Computed values

Crystal & Case & Functional & Shortest bond from adsorbate O to surface W [Å] \\
\hline
trifluoroacetylacetone (enol) adsorbed on bare W(110) & undissociated, 0.88 molecules/nm² & vdW-DF2 & 2.03 \\